Computed values

formula, case, theory, remark, apparent barrier (transition state vs. separated reactants) [eV], ΔE‡ (from the adsorbed state) [eV]
clean W(110) surface, "reaction [C8H17O3P]H* + HfCp(NMe2)3 → [C8H17O3P]Hf(C5H5)(NMe2)2* + HNMe2 (HfCp(NMe2)3 = (cyclopentadienyl)tris(dimethylamido)hafnium) at a full inhibitor layer of octylphosphonic acid (bound by OctPO3H2 → PC8H18O3* + ½ H2; 5.4 per nm²), less one molecule per cell,, 1.48 nm² periodic slab model", optB88-vdW//r2SCAN+rVV10, "not checked against measurements; from a constrained structure, not a true saddle; the reference layer relaxed to a lower form", 6.65, 7.57